Simulation summary

At the DFT-PBEsol level, the (110) surface of Ti5Mo (P-1) (7.9 Å film) shows a density of states within about 0.2 eV of the Fermi level of 1.625 states/eV per atom. At the vdW-DF level, the RhFe2Ti (110) surface (F-43m) (6.2 Å thick film) (remark: doubtful) shows a density of states within about 0.2 eV of the Fermi level of 0.785 states/eV per atom, a spin polarisation near the Fermi level of -48.20 % and a largest spin moment on one atom of 2.825 μB. At the DFT (r2SCAN) level, the Co3FeY2 (10-10) surface (P63/mmc) (13.2 Å thick film) shows a density of states within about 0.2 eV of the Fermi level of 0.790 states/eV per atom, a spin polarisation near the Fermi level of -39.25 % and a largest spin moment on one atom of 2.685 μB. At the r2SCAN+SOC level, the La5Mg4Ca (110) surface (P4/mmm) (11.1 Å thick film) (remark: doubtful) shows a density of states within about 0.2 eV of the Fermi level of 1.164 states/eV per atom.